Simulation summary

| formula | symmetry | theory | C44 [GPa] | ν_H | longitudinal wave velocity of the polycrystalline aggregate [km s⁻¹] | polycrystalline transverse sound velocity [km s⁻¹] | Debye temperature from elastic wave velocities [K] |
|---|---|---|---|---|---|---|---|
| hexagonal BaCuSi | P6_3/mmc, hexagonal | MACE-MPA-0 (machine-learned potential) | 21.58 | 0.271 | 3.792 | 2.125 | 239.7 |